L21 GaNi2Sc | r2SCAN | nearest neighbours (Ni–Ga) 2.59 Å | nearest neighbours (Sc–Ni) 2.59 Å
NaSbBr4 in C2, #5 | r²SCAN+rVV10 | nearest neighbours (Sb–Br) 2.67 Å | nearest neighbours (Na–Br) 2.92 Å